| Formula | Symmetry | Functional | Hyperbolic window width [eV] | Mean interband ε″ (800–2500 nm) |
|---|---|---|---|---|
| TaV4W5 | P4/mmm | r²SCAN | 0.00 | 26 |
| LaAu2Al3 | P6/mmm | r²SCAN | 0.00 | 33 |
| Zr6CoP2 | P-62m | r²SCAN | 0.00 | 42 |
| Mg8IrAu2 | C2/m | r²SCAN | 0.00 | 41 |